According to PET-OMat-S (machine-learned potential), Al$_2$NbZr$_3$C$_2$ (P3m1) has a formation energy from the elements of -0.66 eV atom⁻¹. At the rVV10 level, SnBi2Se2Te2 (R3m) (+1.6% biaxial strain in the (0001) plane) shows a lattice parameter along the a axis of 4.453 angstrom, a c lattice constant of 40.40 angstrom, a density ρ of 6.819 g/cm^3, an average distance from each atom to its closest neighbor of 3.026 angstrom, a min. Bi–1NN distance of 2.945 angstrom and a largest Bi–ligand distance in the first coordination shell of 3.270 angstrom.